[r2SCAN] SrFeGa3 in Pm-3m: CIELAB lightness L* = 77, redness (a*) = 4, b* (CIELAB color) = -5, C* value in CIELAB color space = 6
[r2SCAN] tetragonal FeCo3 in P4/mmm: CIELAB lightness L* = 83, redness (a*) = 0.00, b* (CIELAB color) = 4, C* value in CIELAB color space = 4
[r2SCAN] orthorhombic La2Ni3P in Fmmm: CIELAB lightness L* = 80, redness (a*) = 1, b* (CIELAB color) = 3, C* value in CIELAB color space = 4
[r2SCAN] tetragonal Mg5Ag4Au in P4/mmm: CIELAB lightness L* = 91, redness (a*) = -2, b* (CIELAB color) = -3, C* value in CIELAB color space = 4
[r2SCAN] SrPtP in P213: CIELAB lightness L* = 69, redness (a*) = -3, b* (CIELAB color) = -5, C* value in CIELAB color space = 6
[r2SCAN] orthorhombic ZrGe2 in Fddd: CIELAB lightness L* = 79, redness (a*) = 1, b* (CIELAB color) = -1, C* value in CIELAB color space = 2
[r2SCAN] orthorhombic YbNiB4 in Pbam: CIELAB lightness L* = 70, redness (a*) = 5, b* (CIELAB color) = 3, C* value in CIELAB color space = 6
[r2SCAN] Ca2Pt4InSn3 in P-4m2: CIELAB lightness L* = 82, redness (a*) = -5, b* (CIELAB color) = 12, C* value in CIELAB color space = 13